DFT results

tetragonal In2SnS [#122]; PET-OMat-S (machine-learned potential); bulk modulus: 35 GPa
tetragonal ScGe2TaO8 [#119]; PBEsol; theoretical widest DOS gap near the Fermi level E_F: 3.850 eV; theoretical E_LUMO − E_HOMO: 3.850 eV
monoclinic BiBO3 [#14]; HSE06; theoretical widest DOS gap near the Fermi level E_F: 4.420 eV; theoretical E_LUMO − E_HOMO: 4.420 eV
tetragonal CoPt2Cu [#139]; PBEsol (remark: without LO-TO splitting); highest-frequency Γ mode without LO–TO splitting: 237 cm-1
Ta3Mo3S5NSe6, 2D form, short dopant–dopant distance; LDA (remark: doubtful); workfunction: 6.08 eV
orthorhombic CaY2Au2ZnIn3 [#44]; PBEsol; volume per atom: 22.1 Å^3/atom
tetragonal V3Ni2 [#139], (101) surface, 9.9 Å thick layer; PBEsol; specific surface energy: 3.11 J/m²
monoclinic Au5Ag5Sn2 [#12], Cd_Au defect (next to 7 Ag, 3 Au and 2 Sn), 1 out of 15; PET-MAD-S 1.6 (machine-learned potential); substitution energy E_sub: -0.10 eV